Formula & Case & Theory & Remark & Result \\
\hline
a-SiO2 with 1.4 free OH/nm² & ligand transfer O* + CF4 → O-CF3* + F*, which hands F to a top Si atom (originally bonded to 4 O), 1.45 nm² supercell & HSE06-D3(BJ)//r2SCAN+rVV10 & not checked against measurements; a lower path may exist; one patch of a glass that a learned potential made; the site is in a strained three-membered ring; the surface is metastable, as it has a lower form & activation barrier relative to the adsorbed state 3.39 eV; transition state energy with respect to the separated reactants 3.19 eV; activation energy of the reverse reaction 4.12 eV; overall activation energy, taken as the largest climb from any state to a later one 3.39 eV \\
bare GaAs(110) with an in-plane strain of −3.0% & reaction AsH3(g) → AsH2* + H* (dissociative adsorption; AsH2 goes to the Ga atom and H to the As atom) at two bonded surface atoms (bare Ga and bare As), 1.27 nm² supercell & RPBE//r2SCAN+rVV10 & r2SCAN+rVV10 missed its lab check on barriers & activation barrier relative to the adsorbed state 1.11 eV; ETS relative to separated reactants 1.10 eV; activation energy of the reverse reaction 0.59 eV \\
dimer-reconstructed clean (100) surface of germanium, p(2×2) with buckled dimers & etch step (*Ge)2(*GeI)GeI → the surface without it + GeI2(g) (GeI2 leaving, with its neighbour's I; once the site has reacted with 1 I2), 1.28 nm² supercell & HSE06-D3(BJ)//r2SCAN+rVV10 & r2SCAN+rVV10 missed its lab check on barriers; a structure isn't fully relaxed; for the first to leave a perfect terrace; the products lie above the transition state; the saddle covers only part of the step & activation energy Ea 1.70 eV \\
bare GaSb(110) & etch step (*Sb)2(*SbCl)GaCl → the surface without it + GaCl(g) (GaCl leaving; once the site has reacted with 1 Cl2), 1.58 nm² cell & HSE06-D3(BJ)//r2SCAN+rVV10 & not checked against measurements; it's only for a move to another site; the saddle may be that of another motion & activation energy Ea 1.94 eV; barrier for the reverse step, starting from the adsorbed products 0.87 eV; effective activation energy Ea,eff (largest uphill climb from any state to a later one, desorption included) 2.24 eV \\